Calculated properties

ordered Hf₀.₅Ti₂.₅C₂ (No. 8) was studied in DFT-r2SCAN, where its magnetization M equals 0.0 μ_B/atom. Within DFT-r2SCAN, Sr₄(CN₂)N₂ (No. 62) is found to have a magnetization M of 0.0 μ_B/atom. RbAg₂Te₂ (No. 139) was studied in r2SCAN+rVV10, where its magnetization M equals 0.0 μ_B/atom. Within DFT-HSE06, B-Nb₂O₅ is found to have a magnetization M of 0.0 μ_B/atom. Ba₂ZnTeO₆ (No. 225) was studied in HSEsol, where its magnetization M equals 0.0 μ_B/atom. Sr₂Pt₄ZnSi₃ (No. 115) was studied in DFT-r2SCAN, where its magnetization M equals 0.0 μ_B/atom. Within DFT-r2SCAN, InAlSeS₂ (No. 9) is found to have a magnetization M of 0.0 μ_B/atom. LaY₃Se₄ (No. 194) was studied in r2SCAN+rVV10, where its magnetization M equals 0.0 μ_B/atom. Within DFT-HSE06, ordered Mg₀.₂Hg₀.₈Te (No. 119) is found to have a magnetization M of 0.0 μ_B/atom. CaMg₂As₂ (No. 164) was studied in DFT-r2SCAN, where its magnetization M equals 0.0 μ_B/atom. Within DFT-PBEsol, LaNiSi₂ (No. 63) is found to have a magnetization M of 0.0 μ_B/atom. Sc₂BiS (No. 166) was studied in DFT-r2SCAN, where its magnetization M equals 0.0 μ_B/atom.